Simulation summary

At the r2SCAN+rVV10 level, Y(OH)3·H2O (Pmn2_1) shows a crystal density of 3.39 g/cm3, an E_hull (compound itself excluded from the hull) of 15 meV per atom and a cohesive energy per atom of 4.55 eV/atom.